First-principles data

[scalar-relativistic CCSD(T)] two-atom system of uncharged F and Pb in free space, lowest-energy state found, with respect to the isolated atoms (remark: not checked against measurements): interaction energy (0.35 Å apart) = 3116.8 eV, interaction energy (0.4 Å apart) = 2189.4 eV, interaction energy (0.45 Å apart) = 1579.0 eV, interaction energy (0.5 Å apart) = 1157.3 eV, interaction energy (0.6 Å apart) = 646.2 eV, interaction energy (0.7 Å apart) = 378.0 eV
[scalar-relativistic r2SCAN] an isolated pair of neutral F and Kr atoms, lowest electronic state found, relative to the separate atoms (remark: not checked against measurements): interaction energy (1.6 Å apart) = 3.141 eV, interaction energy (1.8 Å apart) = 1.003 eV, interaction energy (2 Å apart) = 0.128 eV, interaction energy (2.2 Å apart) = -0.170 eV, interaction energy (2.4 Å apart) = -0.227 eV
[scalar-relativistic CCSD(T)] two-atom system of uncharged Te and W in free space, lowest-energy state found, with respect to the isolated atoms (remark: not checked against measurements; lacks spin-orbit coupling, which matters here; less sure, as one determinant describes the pair poorly): interaction energy (2 Å apart) = 0.108 eV, interaction energy (2.2 Å apart) = -2.363 eV
[scalar-relativistic LDA] two-atom system of uncharged P and Ni in free space, lowest-energy state found, with respect to the isolated atoms (remark: not checked against measurements): interaction energy (1.1 Å apart) = 28.93 eV, interaction energy (1.2 Å apart) = 16.53 eV, interaction energy (1.3 Å apart) = 8.557 eV, interaction energy (1.4 Å apart) = 3.255 eV, interaction energy (1.5 Å apart) = -0.126 eV, interaction energy (1.6 Å apart) = -2.204 eV
[scalar-relativistic MP2] two-atom system of uncharged Li and Ne in free space, lowest-energy state found, with respect to the isolated atoms (remark: not checked against measurements): interaction energy (0.6 Å apart) = 72.44 eV, interaction energy (0.7 Å apart) = 44.36 eV, interaction energy (0.8 Å apart) = 26.65 eV, interaction energy (0.9 Å apart) = 15.94 eV, interaction energy (1 Å apart) = 9.546 eV, interaction energy (1.1 Å apart) = 5.739 eV
[scalar-relativistic PBE0] an isolated pair of neutral Rb and W atoms, lowest electronic state found, relative to the separate atoms (remark: not checked against measurements): interaction energy (0.35 Å apart) = 9290.9 eV, interaction energy (0.4 Å apart) = 6369.8 eV, interaction energy (0.45 Å apart) = 4495.1 eV, interaction energy (0.5 Å apart) = 3207.7 eV, interaction energy (0.6 Å apart) = 1680.2 eV, interaction energy (0.7 Å apart) = 951.7 eV
[scalar-relativistic r2SCAN] two-atom system of uncharged He and N in free space, lowest-energy state found, with respect to the isolated atoms (remark: not checked against measurements): interaction energy (2 Å apart) = 0.276 eV, interaction energy (2.2 Å apart) = 0.132 eV, interaction energy (2.4 Å apart) = 0.063 eV, interaction energy (2.6 Å apart) = 0.030 eV
[scalar-relativistic MP2] an isolated pair of neutral F and S atoms, lowest electronic state found, relative to the separate atoms (remark: not checked against measurements): interaction energy (0.35 Å apart) = 951.8 eV, interaction energy (0.4 Å apart) = 683.2 eV, interaction energy (0.45 Å apart) = 509.4 eV, interaction energy (0.5 Å apart) = 392.7 eV, interaction energy (0.6 Å apart) = 237.8 eV, interaction energy (0.7 Å apart) = 132.3 eV